Calculated properties

With r²SCAN, we obtain for the (001) surface of Sc2ZnN in Cmcm (6.6 Å film) an average nearest-neighbor distance of 2.292 Å, a slab thickness d between the centres of the outermost atoms of 4.461 Å and a minimum distance between any two atoms of 2.168 Å.